Computed values

Task: estimate the r2SCAN+D3(BJ) result for the S_Se^0 defect (site 1 of 2) in ordered MoS1.5Se0.5 (R3m) (36 atoms/cell).
Answer: mean outward shift of the defect site's first shell of neighbours -0.035 Å and largest shift of a host atom 0.038 Å

Task: estimate the r2SCAN result for the V_Ru^0 defect (next to 12 Ru) in Ru2Rh (P-3m1) (54 atoms/cell).
Answer: mean outward shift of the defect site's first shell of neighbours -0.012 Å and largest shift of a host atom 0.057 Å

Q: What does r2SCAN give for the As_Rh^0 defect (4-fold site) in MnRh6SiAs3 (P-6m2) (33 atoms/cell)?
A: The mean outward shift of the defect site's first shell of neighbours is 0.139 Å and the largest shift of a host atom is 0.192 Å.

Task: estimate the r2SCAN result for the V_Ga^0 defect in GaAsS3Se (P1) (36 atoms/cell).
Answer: mean outward shift of the defect site's first shell of neighbours -0.496 Å and largest shift of a host atom 1.299 Å

Q: What does r2SCAN give for the Vac_N^0 defect (next to 5 Mo and 1 V) in Ti2VMo5N4 (Pmm2) (24 atoms/cell)?
A: The mean outward shift of the defect site's first shell of neighbours is -0.106 Å and the largest shift of a host atom is 0.400 Å.

Q: What does r2SCAN give for a neutral C vacancy in CaC6 (P63/mmc) (42-atom cell)?
A: The mean outward shift of the defect site's first shell of neighbours is 0.076 Å and the largest shift of a host atom is 0.914 Å.

Task: estimate the r2SCAN result for the P_Mn^0 defect in MnPdP (P31m) (27 atoms/cell).
Answer: mean outward shift of the defect site's first shell of neighbours 0.029 Å and largest shift of a host atom 0.348 Å

Q: What does r2SCAN give for the Mg_La^0 defect in MgLa2YO (P4/mmm) (30 atoms/cell)?
A: The mean outward shift of the defect site's first shell of neighbours is -0.070 Å and the largest shift of a host atom is 0.099 Å.